DFT results

Q: What does transition-state theory on r²SCAN+rVV10 (no better than guessing on published processes) give for the initial uptake of MoCl5 after the inhibitor 2,2,6,6-tetramethyl-3,5-heptanedione (enol) (100 Pa; a full layer wherever it stays) on bare W(110) vs. amorphous Si$_3$N$_4$, NH$_2$ and NH densities 4.3 and 4.3 nm⁻² (precursor at 10 Pa) (remark: this method missed its lab check on sticking probabilities; first steps on ideal surfaces, not a film's selectivity; one patch of a glass that a learned potential made; the slab has a lower form; this approach missed its lab check on selectivity; uptake on Si3N4 may be too high; uptake on W(110) may be too high)?
A: The decadic logarithm of the uptake rate ratio r(W(110))/r(Si$_3$N$_4$) at 250 °C is 0.0, the decadic logarithm of the uptake rate ratio r(W(110))/r(Si$_3$N$_4$) at 400 °C is 0.1 and the decadic logarithm of the uptake rate ratio r(W(110))/r(Si$_3$N$_4$) at 550 °C is 0.5.